Compound & Symmetry & Functional & Span between the two doping limits [eV] \\
\hline
chalcopyrite CuGaSe2 & I-42d & derived from HSE06, and from the study of doping limits (r²SCAN+rVV10, against HSE06's band edges) & 1.20 \\
pyrostilpnite (Ag3SbS3) & - & derived from HSE06, and from the study of doping limits (r²SCAN+rVV10, against HSE06's band edges) & 1.16 \\
chalcopyrite CdGeP2 & I-42d & derived from HSE06, and from the study of doping limits (r²SCAN, against HSE06's band edges) & 1.74 \\
orthorhombic Ba2VN3 (barium vanadium nitride) & Cmce & derived from HSE06, and from the study of doping limits (r²SCAN, against HSE06's band edges) & 2.64 \\
orthorhombic CaLu2S4 (calcium lutetium sulfide) & Pnma & derived from HSE06, and from the study of doping limits (r²SCAN, against HSE06's band edges) & 2.31 \\
tetragonal ZnMgSi2P4 & I-4 & derived from HSE06, and from the study of doping limits (r²SCAN, against HSE06's band edges) & 1.66 \\
Mg5CdS6 & C2/m & derived from HSE06, and from the study of doping limits (r²SCAN+rVV10, against HSE06's band edges) & 2.54 \\
cubic SnBaO3 & - & derived from HSE06, and from the study of doping limits (r²SCAN, against HSE06's band edges) & 3.50 \\
zeta-Nb2O5 & - & derived from HSE06, and from the study of doping limits (r²SCAN, against HSE06's band edges) & 2.61 \\
tetragonal GaCuSr2O3S & P4/nmm & derived from HSE06, and from the study of doping limits (r²SCAN, against HSE06's band edges) & 1.12 \\
orthorhombic Sc2Te3 (scandium telluride) & Fddd & derived from HSE06, and from the study of doping limits (r²SCAN+rVV10, against HSE06's band edges) & 1.56 \\
RhPS & P213 & derived from HSE06, and from the study of doping limits (r²SCAN, against HSE06's band edges) & 2.35 \\